{"compound": "InGaZnO4 in a low-density amorphous state at 5.53 g/cm³", "system": "In atom (neighbours O at 2.13, 2.13, 2.16 and 2.20 Å; nearest metal Zn at 2.82 Å; 3.67 Å from the defect) with the most spin in its sphere at an O vacancy holding one H (charge 0; as H on metal; the missing O was bonded to 1 In, 2 Ga and 1 Zn; nearest metals Ga at 1.8 Å, In at 2.5 Å, Ga at 2.6 Å, Zn at 2.6 Å and Zn at 3.3 Å)", "method": "r2SCAN", "remark": "not checked against measurements; a learned potential made the glass; it may ionize in a larger cell; this method's Ga and In couplings were 30 to 70% too small in two measured radicals; the isotropic part lacks core polarization; this form is never the stable one in HSE06", "isotropic hyperfine interaction with the indium-115 nucleus [MHz]": 4438, "principal hyperfine parameter Aii of ¹¹⁵In (smallest in magnitude) [MHz]": 4344, "principal value of A(¹¹⁵In) with the second-largest magnitude [MHz]": 4346, "¹¹⁵In A-tensor principal value (largest by absolute value) [MHz]": 4624}